Simulation summary

| Formula | Symmetry | Case | Functional | Remark | Result |
|---|---|---|---|---|---|
| alpha-Al₂O₃ | - | nearest-neighbor Ge_Al–N_O pair, charge -1, spin 1/2, about C1 symmetry, nucleus: Ge with 1 N at 1.79 Å and 4 O at 1.98 to 2.21 Å, part of the defect and with the most spin | r2SCAN on HSE06 geometries | this charge is never the stable one | ⁷³Ge quadrupolar coupling constant 108 MHz; atomic spin population (Voronoi partitioning) 0.425 electrons |
| alpha-quartz GeO₂ | P3₁21 | Ti_Ge defect, charge +1, spin 1/2, about C1 symmetry, nucleus: Ge with 4 O at 1.73 to 1.76 Å, 4.22 Å from the atom with the most spin | HSE06 | a lower, rearranged state exists | ⁷³Ge quadrupolar coupling constant -19.3 MHz; quadrupole asymmetry parameter 0.50; atomic spin population (Voronoi partitioning) -0.001 electrons; integrated s spin density inside the atomic PAW sphere -0.001 electrons; atomic p spin population ρ_p (PAW sphere) -0.001 electrons; d-projected spin magnetization within the atom's PAW sphere 0.001 electrons |
| 2H-AlN | - | nearest-neighbor Ge_Al–Zn_Al pair, charge -1, spin 1/2, about C1 symmetry, nucleus: Ge with 4 N at 1.90 to 2.00 Å, part of the defect and with the most spin | DD-PBE0 on HSE06 geometries | this charge is never the stable one | ⁷³Ge quadrupolar coupling constant 41.5 MHz; atomic spin population (Voronoi partitioning) 0.276 electrons |
| monoclinic ZrO2 | P21/c | Ge on Zr's site next to Y on Zr's site, charge 0, spin 1/2, about C1 symmetry, nucleus: Ge with 6 O at 1.86 to 2.02 Å, part of the defect, 2.87 Å from the atom with the most spin | PBEsol on HSE06 geometries | a lower, rearranged state exists | ⁷³Ge quadrupolar coupling constant -4.23 MHz; atomic spin population (Voronoi partitioning) -0.004 electrons |